Calculated properties

r²SCAN+rVV10 predicts that tetragonal Ta5Fe(101) surface [#123] (12.1 Å thick film) has a density of states N(E) averaged over approximately EF ± 0.2 eV of 0.901 states/eV per atom, a DOS spin polarization near EF of -2.75 % and a largest atomic spin magnetic moment of 1.837 μB. SOGGA gives tetragonal Nb8Au(100) surface [#139] (19.3 Å thick film) a density of states N(E) averaged over approximately EF ± 0.2 eV of 1.080 states/eV per atom. r²SCAN+rVV10 gives tetragonal Nb5VW4(101) surface [#123] (9.4 Å thick film) a density of states N(E) averaged over approximately EF ± 0.2 eV of 0.943 states/eV per atom. rev-vdW-DF2 gives tetragonal Ti3W2Zn(110) surface [#123] (9.0 Å thick film) a density of states N(E) averaged over approximately EF ± 0.2 eV of 1.349 states/eV per atom.